Compound & Space group & Case & Theory & Remark & Result & lab value \\
\hline
Co1 Ir2 Sc3 & #164 & - & DFT (r2SCAN) & - & bulk modulus K 150 GPa & - \\
cubic AlAs & - & Fe-on-Al substitution, 1 in 27 & PBEsol+SOC & - & net magnetic moment of the simulation cell (spin only) 4.955 μ_B; largest on-site spin moment 3.388 μ_B; maximum absolute local orbital moment 0.083 μ_B & - \\
Cd1 F1 H1 O1 & #31 & (100) slab, 12.1 Å film & vdW-DF3-opt2 & - & valence band maximum below the vacuum level 6.61 eV & - \\
Hf1 Li2 S4 Zn1 & #111 & - & SevenNet-0 (machine-learned potential) & - & atomic volume 21.8 Å³ per atom & - \\
BaAuNiSn2 & - & (100) film, about 9 Å thick (on the ordered crystal's own axes), with Si for the outermost Sn & HSE12s & - & near-Fermi-level density of states (DOS, window half-width ≈ 0.2 eV) 0.529 states/eV per atom & - \\
Br4 Mg1 Pb1 & #10 & - & HSE06+D3 & - & atomic volume 32.1 Å³ per atom & - \\
MnRh2Sb & I4/mmm & Fe substituting for Mn, 1 in 8 & PBEsol+DMFT & - & maximum PM-phase persistent d-shell moment 3.842 μ_B; largest instantaneous d-shell magnetic moment 3.947 μ_B & - \\
Pb1 Se2 Sn1 & #129 & (001) slab, 12.1 Å film & HSE03 & - & E$_{vac}$ − E$_{CBM}$ 3.21 eV & - \\
Al1 Ba1 Ca1 O6 Ru1 & #216 & - & DFT (PBEsol) & not the ground state; doubtful: the cell and its end members may not have kept one structure & mixing energy relative to Ba$_2$RuAlO$_6$ and Ca$_2$RuAlO$_6$ in the Fm$\bar{3}$m structure 20.75 meV per atom & - \\
ordered GaP$_{0.2}$As$_{0.8}$ & #44 & - & DFT (r2SCAN) & - & length of lattice vector a 3.979 Å; cell length b 19.88 Å; c-axis lattice parameter 5.617 Å; ρ 5.077 g/cm^3; average nearest-neighbor distance ⟨d$_{NN}$⟩ 2.417 Å; minimum nearest-neighbour distance 2.367 Å & - \\
D019 MoCo$_3$ & - & - & WC & - & near-Fermi-level density of states (DOS, window half-width ≈ 0.4 eV) 0.903 states/eV per atom; spin polarisation near the Fermi level -0.91 %; largest on-site spin moment 0.323 μ_B & - \\
Pt2 Sc1 Y1 & #225 & Hf-on-Sc substitution, 1 in 8 & DFT (LDA) & doubtful: it includes the strain energy of another functional's geometry & substitutional energy 0.52 eV & - \\
As1 S2 Sb2 & #12 & - & optB88-vdW & - & calculated energy of the lowest unoccupied state relative to the highest occupied state 0.150 eV & - \\
ZnTe & F-43m & V substituting for Zn, 6.25% V & DFT (LDA) & - & calculated widest DOS gap near the Fermi level E$_F$ 0.474 eV; calculated energy of the lowest unoccupied state relative to the highest occupied state 0.000 eV & undoped ZnTe (cubic, F-43m): band gap 2.25 eV (300 K) \\
As1 Nb1 & #109 & - & DFT (PBEsol) & - & calculated energy of the lowest unoccupied state relative to the highest occupied state 0.000 eV & - \\
Nb3 Ta8 & #12 & (110) slab, 8.9 Å film & HISS & - & calculated VBM–CBM gap 0.00 eV & - \\